compound; case; method; remark; E − 0.375 E(perovskite BaTiO3) − 0.625 E(perovskite BaSnO3) [meV per formula unit]
perovskite BaTiO3 with 5 Ti replaced by Sn in a supercell of 8 formula units; single quasirandom atomic arrangement, relaxed to σij = 0; PBEsol; not checked against measurements; -2.5